Within RPA@r2SCAN, AlB$_2$N$_3$ (P6$_3$/m) is found to have a formation energy per atom of -1.09 eV atom⁻¹.